N-doped 4H-SiC (P6₃mc, 1.3×10²¹ cm⁻³, 2.78% of Si sites substituted), periodic neutral impurity centers of C1h symmetry, pseudo-cubic site with a first shell of 4 C, pristine r2SCAN lattice vectors, non-SOC calculation / TASK on r²SCAN geometries (remark: not checked against measurements; another form is close in energy, and other methods may prefer it; the valence band edge is ill-defined) / ΔE_VBM (doped − undoped, lowest sublevel, minority spin) -0.342 eV / lowest Ev sublevel spectral weight (minority spin) 17 % / minority-spin VB edge shift (doped − undoped), second-lowest split level 0.020 eV / share of the valence-band-edge spectral weight in its second-lowest split component (minority spin) 48 % / shift on doping of the third-lowest level into which the valence band edge splits (minority spin) 0.653 eV / spectral weight of the third-lowest level into which the valence band edge splits (minority spin) 24 %
P42/mnm phase of SnO2 containing 1.1×10²¹ phosphorus atoms per cm³ in place of 4.17% of its tin atoms, neutral dopants in a periodic supercell, undoped r2SCAN lattice parameters, without SOC / TASK on r²SCAN geometries (remark: not checked against measurements) / dopant-induced energy shift of the lowest-lying state split from the valence-band edge -0.297 eV / lowest-sublevel spectral weight of the split valence band edge Ev 11 % / shift caused by doping in the second lowest of the levels split from the top of the valence band 0.122 eV / spectral weight of the second-lowest sublevel of the split valence band edge 84 %